Simulation summary

r2SCAN+rVV10 predicts that O2 on the bare (110) surface of rutile GeO2 (undissociated, 0.93 molecules/nm²) has a Bader charge on the adsorbate (net, positive for electron loss) of 0.01 e, an adsorption-induced vacuum level shift of -0.23 eV and a modulus of the adsorbate's Hirshfeld-projected spin magnetic moment of 1.95 μ_B. r2SCAN+rVV10 predicts that SiMe3(NHSiMe3) adsorbed on bare bixbyite In2O3(111) (undissociated, 0.56 molecules/nm²) (remark: at best metastable, as a reacted form is lower in r2SCAN+rVV10) has a Bader charge on the adsorbate (net, positive for electron loss) of 0.06 e and an adsorption-induced vacuum level shift of -0.64 eV. rev-vdW-DF2 gives Ru(Me-amd)2(CO)2 adsorbed on Ru(10-15) precovered with 11.8 H per nm² (1.69 nm² cell, Me-amd: N,N'-dimethylacetamidinate) (remark: an adsorbed state may be short-lived) a Bader charge on the adsorbate (net) of -1.09 e, an adsorption-induced work function change of -1.37 eV and a highest-frequency harmonic mode of the adsorbate of 3071 cm-1. rev-vdW-DF2 predicts that Ir(C2H4)(acac) adsorbed on Ir(100) (acac: acetylacetonate) has a Bader charge on the adsorbate (net) of -0.53 e, an adsorbate-induced work function change, one adsorbate per 1.86 nm² of -0.88 eV and a highest-frequency harmonic mode of the adsorbate of 3100 cm-1.